First-principles data

single-silanol-terminated (101) surface of α-cristobalite SiO₂ with a hydroxyl density of 4.9 nm⁻², etch step (*CH2)SiF2(CH3) + HF(g) + NH3(g) → *CH3 + NH3(g) + SiF3(CH3)(g) (HF breaking the last Si-C back bond, with NH3 as the proton's relay), lateral cell size: 1.63 nm² | r²SCAN+rVV10 (remark: this method missed its lab check on barriers; a higher saddle may lie on the way; the saddle covers only a later part of the step) | ΔE‡ measured from the separated reactants -0.13 eV
bare Ru(0001) surface, reaction [C4H9N]H* + HfCp(NMe2)3 → [C4H9N]Hf(C5H5)(NMe2)2* + HNMe2 (HfCp(NMe2)3 = (cyclopentadienyl)tris(dimethylamido)hafnium) at a full inhibitor layer of butylamine (bound by BuNH2 → C4H10N* + ½ H2; 2.5 per nm²), 1.57 nm² periodic slab model | r²SCAN+rVV10 (remark: not checked against measurements; an unconfirmed saddle) | transition-state energy referenced to the reactants at infinite separation 0.47 eV | ΔE‡ (from the adsorbed state) 1.35 eV
a-Al₂O₃ with a surface OH coverage of 7.2 per nm², reaction [C3H7O]* + MoO2Cl2 → Cl* + [C3H7O]MoO2Cl at a full inhibitor layer of isopropanol (bound by iPrOH + OH* → C3H7O* + H2O; 3.6 per nm²), 1.11 nm² periodic slab model | HSE06-D3(BJ)//r²SCAN+rVV10 (remark: not checked against measurements; from a constrained structure, not a true saddle; one patch of a glass that a learned potential made; the constraint may raise the top; the slab has a lower form; the true top may be higher) | transition-state energy referenced to the reactants at infinite separation 0.03 eV | ΔE‡ (from the adsorbed state) 0.60 eV
borophosphosilicate glass with a 3:2:14 molar ratio of boron to phosphorus to silicon (model composition Si₂₈B₆P₄O₇₅), reaction P-O + NH3 → P-NH2 + H-O of one molecule with one P-O bond, arithmetic mean across 3 typical bonds | r²SCAN+rVV10 (remark: barely checked against measurements; the glass is a bond-switching model; probably about 0.2 eV too low, to judge by coupled cluster on molecules; at some sites a higher saddle may lie on the way; at some sites the H passes by way of another atom) | E(TS) − E(free molecule) − E(empty glass) 1.52 eV
amorphous InGaZnO4 with 6.9 OH per nm², reaction O-H* + HfCl4 → O-HfCl3* + HCl at a full inhibitor layer of (dimethylamino)trimethylsilane (bound by SiMe3(NMe2) + H* → SiC3H9* + C2H7N; 3.4 per nm²), less one molecule per cell,, 1.16 nm² cell | ωB97M-V//r²SCAN+rVV10 (remark: not checked against measurements; from a constrained structure, not a true saddle; one patch of a glass that a learned potential made; the slab has a lower form; the top may be a constrained point on the way into the layer) | transition-state energy referenced to the reactants at infinite separation -0.36 eV | TS energy on the inhibited surface relative to that on the uninhibited surface, each at its best site 1.41 eV
amorphous Si3N4 with 4.3 NH2 and 4.3 NH per nm², reaction N-H* + MoOF4 → N-MoOF3* + HF at a full inhibitor layer of acetylacetone (enol) (bound by Hacac + NH2* → C5H7O2* + NH3; 3.4 per nm²), less one molecule per cell,, 1.16 nm² cell | HSE06-D3(BJ)//r²SCAN+rVV10 (remark: not checked against measurements; its edge-sharing tetrahedra may be unusually reactive; one patch of a glass that a learned potential made; the slab has a lower form) | transition-state energy referenced to the reactants at infinite separation 0.68 eV | ΔE‡ (from the adsorbed state) 1.82 eV | TS energy on the inhibited surface relative to that on the uninhibited surface, each at its best site 1.53 eV | overall reaction energy, separated reactants to separated products -0.17 eV
bare Cu(111) surface, reaction [C4H9S]* + Ru(dmbd)(CO)3 → [C4H9S]Ru(dmbd)(CO)2* + CO (Ru(dmbd)(CO)3 = tricarbonyl(2,3-dimethylbutadiene)ruthenium) at a full inhibitor layer of butanethiol (bound by BuSH → C4H9S* + ½ H2; 6.1 per nm²), 1.48 nm² periodic slab model | optB88-vdW//r²SCAN+rVV10 (remark: not checked against measurements; from a constrained structure, not a true saddle) | transition-state energy referenced to the reactants at infinite separation 6.87 eV | ΔE‡ (from the adsorbed state) 7.46 eV
a-HfO₂ with a surface OH coverage of 6.7 per nm², reaction O-H* + ZrCl4 → O-ZrCl3* + HCl, 1.19 nm² periodic slab model | HSE06-D3(BJ)//r²SCAN+rVV10 (remark: r2SCAN+rVV10 missed its lab check on barriers; one patch of a glass that a learned potential made) | transition-state energy referenced to the reactants at infinite separation -1.86 eV
bare Mo(110) surface, reaction Ru(C6H6)(chd) → C12H13Ru* + H* (by C-H scission; Ru(C6H6)(chd) = (benzene)(1,3-cyclohexadiene)ruthenium), 1.12 nm² periodic slab model | r²SCAN+rVV10 (remark: this method missed its lab check on barriers) | transition-state energy referenced to the reactants at infinite separation -3.71 eV
pristine TiN(100), reaction [C4H9O3P]H* + MoF6 → [C4H9O3P]MoF5* + HF at a full inhibitor layer of butylphosphonic acid (bound by BuPO3H2 → PC4H10O3* + ½ H2; 5.6 per nm²), less one molecule per cell,, 1.78 nm² periodic slab model | optB88-vdW//r²SCAN+rVV10 (remark: not checked against measurements; from a constrained structure, not a true saddle; the top may be a constrained point on the way into the layer) | transition-state energy referenced to the reactants at infinite separation -1.36 eV
bare W(110) surface, reaction HfCl4 → HfCl3* + Cl* at a full inhibitor layer of hexanethiol (bound by HexSH → C6H13S* + ½ H2; 6.1 per nm²), less one molecule per cell,, 1.48 nm² periodic slab model | r²SCAN+rVV10 (remark: not checked against measurements; from a constrained structure, not a true saddle; the inhibitors move aside, over an unknown barrier; the reference layer relaxed to a lower form; the top may be a constrained point on the way into the layer) | transition-state energy referenced to the reactants at infinite separation 1.13 eV | TS energy on the inhibited surface relative to that on the uninhibited surface, each at its best site 4.15 eV
non-crystalline SiO₂ with 1 mol of OH per 6 mol of Si (simulation cell Si₃₆O₇₅H₆), reaction Si-O + H2 → Si-H + H-O of one molecule with one Si-O bond, minimum over the sampled bonds of this type | PBE0-D3(BJ) on r²SCAN+rVV10 geometries (remark: barely checked against measurements; the glass is a bond-switching model; probably about 0.2 eV too low, to judge by coupled cluster on molecules) | E(TS) − E(free molecule) − E(empty glass) 1.99 eV